## CNNaO in Cm, no. 8
DFT-r2SCAN results
computed smallest valence-to-conduction band separation at the same k-point: 5.30 eV